Calculated properties

Zr₂Cu₂SiGeAs₂ [No. 115] / PET-OMat-S (machine-learned potential) / excess enthalpy over a mechanical mixture of P4/nmm ZrCuGeAs and P4/nmm ZrCuSiAs 5.092 meV/atom